Calculated properties

bare AlN(10-10), Al atom (in C4H10Al; bonded to 2 C, and to 2 N of the surface) of reacted AlEt3 (split into C4H10Al (on Al and N) and C2H5 (on Al)), coverage 1.08 per nm² by r2SCAN ΔSCF on r2SCAN+rVV10 geometries (remark: its lab check passed, but had no case like this; other products may be lower) => aluminum 2p3/2 core-electron binding energy shift (ΔCEBE) from the same level in the substrate 0.93 eV, ΔBE_initial(Al 2p3/2) vs. substrate peak 0.87 eV, final-state term of ΔEB(Al 2p3/2) relative to the substrate peak 0.06 eV
bare, unpassivated amorphous Al2O3, surface Al atom (bonded to 4 O; 2.4 Å below the adsorbate-free surface's top heavy atom) beside reacted ZrCl4 (split into Cl3Zr (on Al and O) and Cl (on Al)), areal coverage of 0.90 per square nanometer by PBEsol ΔSCF on r2SCAN+rVV10 geometries (remark: its lab check passed, but had no case like this; one small patch, and a learned potential made the glass; other products may be lower) => aluminum 2p3/2 core-electron binding energy shift (ΔCEBE) from the same level in the substrate 0.41 eV